barium calcium titanium nitride (BaCaTi$_2$N$_4$) in #99 by r²SCAN -> largest Pockels coefficient 1.21 pm/V, largest n3r 25.0 pm/V, largest n3r over the permittivity along the field 0.70 pm/V
magnesium indium gallium fluoride (MgInGaF$_6$) in #149 by r²SCAN -> largest Pockels coefficient 1.92 pm/V, largest n3r 7.27 pm/V, largest n3r over the permittivity along the field 0.82 pm/V
Li$_2$Si$_2$O$_5$ in #37 by r²SCAN -> largest Pockels coefficient 0.83 pm/V, largest n3r 3.15 pm/V, largest n3r over the permittivity along the field 0.59 pm/V
Cu2ZnSiSe3S in Cm by r²SCAN -> largest Pockels coefficient 1.94 pm/V, largest n3r 43.9 pm/V, largest n3r over the permittivity along the field 4.25 pm/V